Calculated properties

HISS gives a Ga dangling bond (backed by two As and one O) with added SH near the interface of Al2O3 on cation-terminated In0.5Ga0.5As(001) (depth 0.3 Å in In₀.₅Ga₀.₅As from interface 2, between its lower cation-terminated (001) face and Al₂O₃) (remark: one site in one model; shallow levels aren't counted; a lower structure may be missing; the passivant also bonds to other atoms) a charge state stable throughout the band gap of In₀.₅Ga₀.₅As of 0.00 e.